Calculations on Fe₂Ir [Cmcm] with DFT (r2SCAN) yield a magnetic moment of 2.34 μB/atom.
Calculations on CaY₂ZrO₆ [R3] with DFT (r2SCAN) yield a volume of 14.0 Å3/atom.
With DFT-PBE, we obtain for TmPd5In3 [P3m1] (remark: 4f levels left out) a computed electronic band gap of 0.00 eV.
Calculations on Mg2GeO4 [Fd-3m] with DFT-PBE yield a magnetic moment of 0.00 μB/atom.
Calculations on Cr₅O₈ [P1̄] with r2SCAN+U yield a largest atom-resolved magnetic moment of 2.31 μB, a Js of 0.00 T, an absolute spin polarisation at the Fermi level of 0.0 % and an energy gain of the FM state over the most stable alternative spin configuration of -11 meV per magnetic atom.
Experimentally, K2CrO4 (Pnma) has a density of 2.73 g/cm³ (specific gravity). Calculations on dipotassium chromate [Fd3̄m] with r2SCAN+U yield a crystal density of 2.85 g/cm³ and an energy relative to competing phases of 110 meV per atom.
With PBEsol+DMFT at 600 K with a fixed double counting, we obtain for Ti₂MnSi₂ [P4/mbm] (double counting: fixed, kelvin: 600) a minimum of the magnetic-ion character at the VBM and at the CBM (DMFT, 0 if gapless or if the gap is set by a wide band) of 0.0 %.
With an optimally tuned hybrid, we obtain for lithium bisulfide [Ama2] a computed electronic band gap of 6.44 eV.